First-principles data

N2H4 adsorbed on H-terminated Si(110), with one H on each top Si atom, molecularly adsorbed at 0.80 per nm² | r2SCAN+rVV10 | net Bader charge of the adsorbate 0.01 e | change in vacuum level on adsorption -0.68 eV
the reaction Ni(iPr-amd)2* → Ni(CH3CH(CH3)NC(CH3)NC(CH3)CH3)(iPr-amd)* + H* on Al/Ni-terminated NiAl(110) precovered with 7.3 CH3 per nm², 1.64 nm² cell, iPr-amd: N,N'-diisopropylacetamidinate | harmonic transition-state theory on optB88-vdW//rev-vdW-DF2 (remark: the same calculation in rev-vdW-DF2 missed its lab check on clean surfaces' barriers; may be too fast, as any rise to the separated fragments isn't counted) | log10(kf/s⁻¹) at 200 °C -0.2 | log10(kf/s⁻¹) at 300 °C 2.0 | log10(kf/s⁻¹) at 400 °C 3.5 | log10 of the reactive sticking probability at 300 °C, assuming no blocking by the layer -5.1
a parallel bilayer of CaI2 in AbC AbC stacking, sites lettered from the bottom, anions in capitals | HSE06 on r2SCAN+rVV10 geometries (remark: not checked against measurements) | calculated band-gap energy 4.89 eV
gaseous ScH, name: scandium monohydride | binary-encounter-Bethe (BEB) theory on Hartree-Fock orbitals with an ωB97M-V threshold (remark: not checked against measurements; its ionization threshold is unsure; a ground state's spin is unsure; spin-contaminated) | Maxwellian electron-impact ionization rate coefficient at Te = 2 eV 2e-15 m³/s